Calculated properties

According to PBEsol, a (0 1 0)-oriented surface of In₂GaN₂As (Imm2, #44) (thickness t = 7.5 Å) has a nearest-neighbor distance averaged over all atoms of 2.124 Å, a vertical distance between the film's topmost and bottommost nuclei of 5.804 Å and a shortest nearest-neighbor distance of 1.919 Å.
According to r2SCAN, a (1 0 0)-oriented surface of Al₃PAs₂ (I-4m2, #119) (thickness t = 8.0 Å) has a nearest-neighbor distance averaged over all atoms of 2.383 Å, a vertical distance between the film's topmost and bottommost nuclei of 6.449 Å and a shortest nearest-neighbor distance of 2.331 Å.
According to PBEsol, a (0 1 0)-oriented surface of YScInN₃ (Imm2, #44) (thickness t = 9.4 Å) has a nearest-neighbor distance averaged over all atoms of 2.255 Å, a vertical distance between the film's topmost and bottommost nuclei of 7.066 Å and a shortest nearest-neighbor distance of 2.184 Å.
According to r2SCAN, a (1 0 0)-oriented surface of CdHgZnTe₃ (Imm2, #44) (thickness t = 9.0 Å) has a nearest-neighbor distance averaged over all atoms of 2.705 Å, a vertical distance between the film's topmost and bottommost nuclei of 7.413 Å and a shortest nearest-neighbor distance of 2.599 Å.
At the r2SCAN level, the (010) surface of lautite (CuAsS) (Pnma) (5.6 Å film) shows a nearest-neighbor distance averaged over all atoms of 2.193 Å, a vertical distance between the film's topmost and bottommost nuclei of 4.059 Å and a shortest nearest-neighbor distance of 2.149 Å.
According to PBE, a (1 0 0)-oriented surface of polar orthorhombic ZrO₂ (thickness t = 8.0 Å) has a nearest-neighbor distance averaged over all atoms of 2.019 Å, a vertical distance between the film's topmost and bottommost nuclei of 7.391 Å and a shortest nearest-neighbor distance of 1.991 Å.
According to PBE, a (11-20)-oriented surface of GeSiC (P3m1, #156) (thickness t = 6.7 Å) has a nearest-neighbor distance averaged over all atoms of 1.923 Å, a vertical distance between the film's topmost and bottommost nuclei of 7.387 Å and a shortest nearest-neighbor distance of 1.836 Å.
At the PBE level, the (010) surface of BaAl2Si2 (Pnma) (6.4 Å film) shows a nearest-neighbor distance averaged over all atoms of 2.633 Å, a vertical distance between the film's topmost and bottommost nuclei of 4.593 Å and a shortest nearest-neighbor distance of 2.446 Å.
At the PBEsol level, a (0 1 0)-oriented surface of Ni₂CuAl₃ (Cmmm, #65) (thickness t = 18.4 Å) shows a nearest-neighbor distance averaged over all atoms of 2.470 Å, a vertical distance between the film's topmost and bottommost nuclei of 16.70 Å and a shortest nearest-neighbor distance of 2.406 Å.
At the r²SCAN+D3(BJ) level, a 2D form of WMoS₂Te₂ (Cm, #8) (thickness of 2 layers) shows a nearest-neighbor distance averaged over all atoms of 2.503 Å, a distance between the outermost atomic planes of 10.59 Å and a mean interlayer spacing ⟨d⟩ of 6.907 Å.
At the PBE level, a thin (100)-oriented layer of CoCuAl (approximately 7 Å thick, with In on the outermost Al sites) shows a nearest-neighbor distance averaged over all atoms of 2.497 Å, a distance between the outermost atomic planes of 6.520 Å and a nearest-neighbor distance between a substituted site and the rest of the film of 2.689 Å.
According to PBE+D3(BJ), a 2D form of alpha-SnO (thickness of 3 layers) has a nearest-neighbor distance averaged over all atoms of 2.247 Å, a distance between the outermost atomic planes of 11.91 Å and a mean interlayer spacing ⟨d⟩ of 4.782 Å.
At the r2SCAN level, the (11-20) surface of CdZnSSe (R3m) (4.0 Å film) shows a nearest-neighbor distance averaged over all atoms of 2.377 Å, a vertical distance between the film's topmost and bottommost nuclei of 2.853 Å and a shortest nearest-neighbor distance of 2.242 Å.
At the PBE level, a (1 1 0)-oriented surface of cubic GaSb (thickness t = 11.0 Å) shows a nearest-neighbor distance averaged over all atoms of 2.676 Å, a vertical distance between the film's topmost and bottommost nuclei of 9.296 Å and a shortest nearest-neighbor distance of 2.657 Å.
At the PBEsol level, the (010) surface of CdZn3O4 (Cm) (8.3 Å film) shows a nearest-neighbor distance averaged over all atoms of 1.951 Å, a vertical distance between the film's topmost and bottommost nuclei of 7.026 Å and a shortest nearest-neighbor distance of 1.861 Å.
According to PBE, a (1 0 0)-oriented surface of Pb₅SeTe₄ (C2/m, #12) (thickness t = 19.8 Å) has a nearest-neighbor distance averaged over all atoms of 3.091 Å, a vertical distance between the film's topmost and bottommost nuclei of 18.63 Å and a shortest nearest-neighbor distance of 2.825 Å.
According to PBEsol, a (0 0 1)-oriented surface of NaCl-type HfC (thickness t = 9.2 Å) has a nearest-neighbor distance averaged over all atoms of 2.261 Å, a vertical distance between the film's topmost and bottommost nuclei of 6.940 Å and a shortest nearest-neighbor distance of 2.220 Å.
According to LDA, the (010) surface of CdHg2Zn2Te5 (Cm) (6.6 Å film) has a nearest-neighbor distance averaged over all atoms of 2.637 Å, a vertical distance between the film's topmost and bottommost nuclei of 4.986 Å and a shortest nearest-neighbor distance of 2.543 Å.
According to PBEsol, a (11-20)-oriented surface of GaAlPSb (R3m, #160) (thickness t = 4.1 Å) has a nearest-neighbor distance averaged over all atoms of 2.401 Å, a vertical distance between the film's topmost and bottommost nuclei of 3.141 Å and a shortest nearest-neighbor distance of 2.287 Å.
At the PBE+D3(BJ) level, a 2D form of Zn₂PI (R3m, #160) (1 monolayer) shows a nearest-neighbor distance averaged over all atoms of 2.408 Å, a distance between the outermost atomic planes of 3.812 Å and a lattice parameter along the a axis of 4.044 Å.
At the PBEsol level, a (10-10)-oriented surface of Zr₂VN₃ (P-3m1, #164) (thickness t = 5.4 Å) (remark: doubtful) shows a nearest-neighbor distance averaged over all atoms of 2.012 Å, a vertical distance between the film's topmost and bottommost nuclei of 4.180 Å and a shortest nearest-neighbor distance of 1.850 Å.
According to PBE+D3(BJ), a sheet of WMoS4 (Pmma) (2 layers) has a nearest-neighbor distance averaged over all atoms of 2.403 Å, a distance between the outermost atomic planes of 9.218 Å and a mean interlayer spacing ⟨d⟩ of 6.074 Å.
At the PBEsol level, a (10-10)-oriented surface of NbCrGe (P-62m, #189) (thickness t = 5.8 Å) (remark: doubtful) shows a nearest-neighbor distance averaged over all atoms of 2.515 Å, a vertical distance between the film's topmost and bottommost nuclei of 4.276 Å and a shortest nearest-neighbor distance of 2.356 Å.
At the PBE level, a (0 1 0)-oriented surface of CoCuSi₂ (Pmc2₁, #26) (thickness t = 17.3 Å) shows a nearest-neighbor distance averaged over all atoms of 2.313 Å, a vertical distance between the film's topmost and bottommost nuclei of 16.03 Å and a shortest nearest-neighbor distance of 2.260 Å.
According to PBEsol, a (1 0 0)-oriented surface of AlNO₄ (P2₁, #4) (thickness t = 11.6 Å) has a nearest-neighbor distance averaged over all atoms of 1.408 Å, a vertical distance between the film's topmost and bottommost nuclei of 12.40 Å and a shortest nearest-neighbor distance of 1.190 Å.
At the PBE+D3(BJ) level, a 2D form of Hf₂PS₂Cl (Pm, #6) (thickness of 4 layers) shows a nearest-neighbor distance averaged over all atoms of 2.532 Å, a distance between the outermost atomic planes of 20.26 Å and a mean interlayer spacing ⟨d⟩ of 5.750 Å.
At the PBE level, a (0 1 0)-oriented surface of Ca₂WN₂ (C2/m, #12) (thickness t = 5.2 Å) shows a nearest-neighbor distance averaged over all atoms of 2.113 Å, a vertical distance between the film's topmost and bottommost nuclei of 2.651 Å and a shortest nearest-neighbor distance of 1.876 Å.
According to PBEsol, a (0 0 1)-oriented surface of anosovite-type Ta₃N₅ (thickness t = 15.4 Å) has a nearest-neighbor distance averaged over all atoms of 1.964 Å, a vertical distance between the film's topmost and bottommost nuclei of 14.13 Å and a shortest nearest-neighbor distance of 1.840 Å.
According to PBEsol, the (10-10) surface of Sc2GaN3 (P-3m1) (8.1 Å film) has a nearest-neighbor distance averaged over all atoms of 2.018 Å, a vertical distance between the film's topmost and bottommost nuclei of 7.044 Å and a shortest nearest-neighbor distance of 1.898 Å.
At the PBE+D3(BJ) level, a 2D form of HfZrSe₂Te₂ (C2/m, #12) (1 monolayer) shows a nearest-neighbor distance averaged over all atoms of 2.742 Å, a distance between the outermost atomic planes of 3.729 Å, a lattice parameter along the a axis of 3.816 Å and a cell length b of 6.605 Å.
At the rev-vdW-DF2 level, a 2D form of GeBi₂Se₂Te₂ (R3m, #160) (1 monolayer) shows a nearest-neighbor distance averaged over all atoms of 2.944 Å, a distance between the outermost atomic planes of 10.95 Å and a lattice parameter along the a axis of 4.186 Å.
At the PBE level, the (100) surface of WVO4 (Cmmm) (6.6 Å film) shows a nearest-neighbor distance averaged over all atoms of 1.870 Å, a vertical distance between the film's topmost and bottommost nuclei of 6.269 Å and a shortest nearest-neighbor distance of 1.759 Å.